We ran r2SCAN on silicon-site gallium (Ga_Si) (site 1 of 2) in Zr2Si (dizirconium silicide) [P31m] (sublattice concentration 1/9) and found that its density of electronic states g(E) within roughly 0.4 eV on either side of the Fermi level is 0.781 states/eV per atom.
We ran LDA on intermetallic MnNiZn6 [P4/mmm] and found that its density of electronic states g(E) within roughly 0.4 eV on either side of the Fermi level is 0.413 states/eV per atom, its spin polarization P close to the Fermi level is -13.93 % and its maximum site-projected spin moment is 2.917 μB.
We ran HSE06 on intermetallic Pt3In2 [P6_3/mmc] and found that its density of electronic states g(E) within roughly 0.4 eV on either side of the Fermi level is 0.165 states/eV per atom.
When a neutral aluminum vacancy defect (Vac_Al) (site 1 of 3) in intermetallic MgY2Pd3Al4 [P-4m2] (calculated in a cell of 30 atoms) is calculated with r2SCAN, the density of electronic states g(E) within roughly 0.4 eV on either side of the Fermi level is 0.528 states/eV per atom.
We ran r2SCAN on intermetallic Y2AuIn8 [Cmmm] and found that its density of electronic states g(E) within roughly 0.4 eV on either side of the Fermi level is 0.389 states/eV per atom.
When intermetallic Mg4NiCu2 [R-3m] is calculated with PBEsol, the density of electronic states g(E) within roughly 0.4 eV on either side of the Fermi level is 0.391 states/eV per atom.
When intermetallic Ti8Mo4NiRh3 [Pm-3m] is calculated with PBEsol, the density of electronic states g(E) within roughly 0.4 eV on either side of the Fermi level is 0.729 states/eV per atom and the E_mix (ref. Ti2MoNi and Ti2MoRh, both Fm-3m) is -3.917 meV per atom.
When barium-site strontium (Sr_Ba) (4-fold site) in barium arsenide (Ba5As2) [C2/c] (5% Sr doping) is calculated with PBEsol, the density of electronic states g(E) within roughly 0.4 eV on either side of the Fermi level is 0.966 states/eV per atom.